Calculated properties

With r2SCAN, harmonic, we obtain for orthorhombic CsBaP (Pnma, orthorhombic) (element: Ba) a r2SCAN frequency of the lowest optical mode at Γ (negative values denote imaginary frequencies) of 39 cm-1, a highest optical phonon frequency at the Gamma point calculated with r2SCAN without LO/TO splitting of 222 cm-1, an ω_min at cell-doubling q-points (r2SCAN, negative if imaginary) of 26 cm-1, a r2SCAN most negative phonon frequency (0 if no imaginary modes) of 0 cm-1, a maximum phonon frequency (r2SCAN) of 231 cm-1 and a mode-averaged phonon frequency ω_avg from the r2SCAN meta-GGA of 98 cm-1.
Calculations on CaB2C14 (Fmm2) with r2SCAN, harmonic yield a r2SCAN frequency of the lowest optical mode at Γ (negative values denote imaginary frequencies) of 90 cm-1, a highest optical phonon frequency at the Gamma point calculated with r2SCAN without LO/TO splitting of 1522 cm-1, an ω_min at cell-doubling q-points (r2SCAN, negative if imaginary) of 41 cm-1, a r2SCAN most negative phonon frequency (0 if no imaginary modes) of 0 cm-1, a maximum phonon frequency (r2SCAN) of 1553 cm-1 and a mode-averaged phonon frequency ω_avg from the r2SCAN meta-GGA of 845 cm-1.
With r2SCAN+rVV10, harmonic, we obtain for cubic Ge10Se3 (Im-3, cubic) a r2SCAN frequency of the lowest optical mode at Γ (negative values denote imaginary frequencies) of 63 cm-1, a highest optical phonon frequency at the Gamma point calculated with r2SCAN without LO/TO splitting of 307 cm-1, an ω_min at cell-doubling q-points (r2SCAN, negative if imaginary) of 50 cm-1, a r2SCAN most negative phonon frequency (0 if no imaginary modes) of 0 cm-1, a maximum phonon frequency (r2SCAN) of 307 cm-1 and a mode-averaged phonon frequency ω_avg from the r2SCAN meta-GGA of 178 cm-1.
Calculations on hexagonal SrWSiN4 (P6_3, hexagonal) with r2SCAN, harmonic yield a r2SCAN frequency of the lowest optical mode at Γ (negative values denote imaginary frequencies) of 56 cm-1, a highest optical phonon frequency at the Gamma point calculated with r2SCAN without LO/TO splitting of 1105 cm-1, an ω_min at cell-doubling q-points (r2SCAN, negative if imaginary) of 40 cm-1, a r2SCAN most negative phonon frequency (0 if no imaginary modes) of 0 cm-1, a maximum phonon frequency (r2SCAN) of 1108 cm-1 and a mode-averaged phonon frequency ω_avg from the r2SCAN meta-GGA of 441 cm-1.
Calculations on orthorhombic CaRhIr (Imma, orthorhombic) with r2SCAN, harmonic yield a r2SCAN frequency of the lowest optical mode at Γ (negative values denote imaginary frequencies) of 71 cm-1, a highest optical phonon frequency at the Gamma point calculated with r2SCAN without LO/TO splitting of 244 cm-1, an ω_min at cell-doubling q-points (r2SCAN, negative if imaginary) of -37 cm-1, a r2SCAN most negative phonon frequency (0 if no imaginary modes) of -37 cm-1 and a maximum phonon frequency (r2SCAN) of 246 cm-1.
Calculations on tetragonal Y2VO4(AsO4) (I-4m2, tetragonal) with r2SCAN, harmonic yield a r2SCAN frequency of the lowest optical mode at Γ (negative values denote imaginary frequencies) of 91 cm-1, a highest optical phonon frequency at the Gamma point calculated with r2SCAN without LO/TO splitting of 912 cm-1, an ω_min at cell-doubling q-points (r2SCAN, negative if imaginary) of 63 cm-1, a r2SCAN most negative phonon frequency (0 if no imaginary modes) of 0 cm-1, a maximum phonon frequency (r2SCAN) of 957 cm-1 and a mode-averaged phonon frequency ω_avg from the r2SCAN meta-GGA of 393 cm-1.
Calculations on rhombohedral barium hexafluorostannate (R-3, rhombohedral) (element: Sn) with r2SCAN, harmonic yield a r2SCAN frequency of the lowest optical mode at Γ (negative values denote imaginary frequencies) of 97 cm-1, a highest optical phonon frequency at the Gamma point calculated with r2SCAN without LO/TO splitting of 575 cm-1, an ω_min at cell-doubling q-points (r2SCAN, negative if imaginary) of 54 cm-1, a r2SCAN most negative phonon frequency (0 if no imaginary modes) of 0 cm-1, a maximum phonon frequency (r2SCAN) of 602 cm-1 and a mode-averaged phonon frequency ω_avg from the r2SCAN meta-GGA of 257 cm-1.
Calculations on hexagonal Sc2Nb2AlC3 (P6_3/mmc, hexagonal) (element: Al) with r2SCAN, harmonic yield a r2SCAN frequency of the lowest optical mode at Γ (negative values denote imaginary frequencies) of 42 cm-1, a highest optical phonon frequency at the Gamma point calculated with r2SCAN without LO/TO splitting of 668 cm-1, an ω_min at cell-doubling q-points (r2SCAN, negative if imaginary) of 28 cm-1, a r2SCAN most negative phonon frequency (0 if no imaginary modes) of 0 cm-1, a maximum phonon frequency (r2SCAN) of 674 cm-1 and a mode-averaged phonon frequency ω_avg from the r2SCAN meta-GGA of 352 cm-1.